Within rev-vdW-DF2, the band of the O-H stretch of weakly hydrogen-bonded OH bonded to Si (2 modes per cell) at the reacting site before the step O-H* + SiMe3Cl → O-SiMe2Cl* + CH4 on α-cristobalite SiO$_2$(101) surface with 4.9 single silanol groups per nm² (simulation cell of 1.6 nm²) (remark: not checked against measurements) is found to have an infrared intensity (per cell, field normal to the surface) of 34 km/mol.

Within DFT (PBEsol), the band of the Si-Cl stretch of Cl bonded to Si (mixed with the motion of the slab's own bonds; the lower in wavenumber of 2 such; 7 modes per cell) on Cl–Si(100)(2×1) with one Si–Cl bond per dimer atom (simulation cell of 1.2 nm²) (remark: not checked against measurements; rough, from few k-points) is found to have an infrared intensity (per cell, summed over both in-plane directions) of 130 km/mol.